{"compound": "Y21Se13Cl", "space_group": "P3", "method": "HISS", "density of states within about 0.4 eV of the Fermi level [states/eV per atom]": 0.558}
{"compound": "NbSe2", "space_group": "P-6m2", "system": "substitutional Pb on the Nb site (site 3 of 3), site fraction 1/12", "method": "SOGGA", "density of states within about 0.4 eV of the Fermi level [states/eV per atom]": 0.713}
{"compound": "Ta2IrAl3", "space_group": "P6_3/mmc", "system": "neutral missing Ir atom, supercell of 36 atoms", "method": "rev-vdW-DF2", "density of states within about 0.4 eV of the Fermi level [states/eV per atom]": 0.562}
{"compound": "YCu6O8", "space_group": "Fm-3m", "system": "neutral missing O atom, supercell of 60 atoms", "method": "PBEsol", "density of states within about 0.4 eV of the Fermi level [states/eV per atom]": 0.467}
{"compound": "Ag4CuAl3", "space_group": "P2/m", "system": "neutral missing Ag atom (next to 4 Ag, 4 Al and 4 Cu), supercell of 32 atoms", "method": "OFR2", "density of states within about 0.4 eV of the Fermi level [states/eV per atom]": 0.270}
{"compound": "Zr4S5SeTe2", "space_group": "Pm", "system": "As substituting for S (site 5 of 5), 1 in 15", "method": "r2SCAN", "density of states within about 0.4 eV of the Fermi level [states/eV per atom]": 0.148}
{"compound": "CuAlGe", "space_group": "F-43m", "system": "neutral antisite Cu on the Al sublattice, supercell of 24 atoms", "method": "HSE06", "density of states within about 0.4 eV of the Fermi level [states/eV per atom]": 0.242}
{"compound": "W2SnTe2S2Se2", "system": "two-dimensional crystal", "method": "LDA", "density of states within about 0.4 eV of the Fermi level [states/eV per atom]": 0.337}
{"compound": "Ti2WMoTe8", "space_group": "Pmm2", "method": "HSE06", "density of states within about 0.4 eV of the Fermi level [states/eV per atom]": 0.420}
{"compound": "Ti4AuSbN2", "space_group": "P-6m2", "system": "substitutional Sn on the Sb site, site fraction 1/4", "method": "PBEsol", "density of states within about 0.4 eV of the Fermi level [states/eV per atom]": 0.697}
{"compound": "Ga5Al7", "space_group": "C2/m", "system": "neutral Ga vacancy (next to 10 Al and 2 Ga), 36-atom cell", "method": "r²SCAN+D4", "density of states within about 0.4 eV of the Fermi level [states/eV per atom]": 0.375}
{"compound": "Zr2Al", "space_group": "Cmcm", "method": "HSE06", "density of states within about 0.4 eV of the Fermi level [states/eV per atom]": 0.700}
{"compound": "TaRhP", "space_group": "Pnma", "method": "r²SCAN+SOC", "density of states within about 0.4 eV of the Fermi level [states/eV per atom]": 0.543}
{"compound": "Mn4Co3", "space_group": "R-3", "method": "PBEsol", "remark": "doubtful", "density of states within about 0.4 eV of the Fermi level [states/eV per atom]": 0.845, "spin polarisation near the Fermi level [%]": 58.76, "largest spin moment on one atom [μB]": 2.727}
{"compound": "V6NiPt3", "space_group": "Amm2", "method": "PBEsol", "density of states within about 0.4 eV of the Fermi level [states/eV per atom]": 0.910}
{"compound": "TaWMo5", "space_group": "I4mm", "system": "neutral missing Mo atom (site 4 of 5), supercell of 35 atoms", "method": "r2SCAN", "density of states within about 0.4 eV of the Fermi level [states/eV per atom]": 0.558}